Within r2SCAN+D3(BJ), In1 Sb2 Se1 Te3 (Pm, #6) (remark: doubtful: it includes the strain energy of another functional's geometry) is found to have an excess enthalpy over a mechanical mixture of R-3m InSb2Te4 and R-3m InSb2Se4 of 8.240 meV per atom.